Al7Ga2Mo2 in C2/m, No. 12 was studied in r²SCAN, where its 4d orbital population per Mo atom (occupied states) equals 5.8, its band center ε_4d − EF of occupied Mo states equals -2.54 eV, its 4s orbital population per Ga atom (occupied states) equals 1.0, its band center ε_4s − EF of occupied Ga states equals -7.31 eV, its 4p orbital population per Ga atom (occupied states) equals 2.2 and its band center ε_4p − EF of occupied Ga states equals -4.23 eV.
Ce3Na4PaTe8 in R-3m, No. 166 was studied in r²SCAN+rVV10, where its 5d orbital population per Ce atom (occupied states) equals 1.8, its 4f orbital population per Ce atom (occupied states) equals 1.3, its band center ε_4f − EF of occupied Ce states equals -0.89 eV, its 6d orbital population per Pa atom (occupied states) equals 2.2, its 5f orbital population per Pa atom (occupied states) equals 2.0 and its band center ε_5f − EF of occupied Pa states equals -0.58 eV.